Computed values

Within DFT-HSE06, Cs3RbNa2As2 (P3m1) is found to have an energy of mixing from Rb2NaAs and Cs2NaAs in the P63/mmc structure of 3.254 meV/atom.
CsRb3Na2As2 (P3m1) was studied in DFT-r2SCAN, where its energy of mixing from Rb2NaAs and Cs2NaAs in the P63/mmc structure equals 3.524 meV/atom.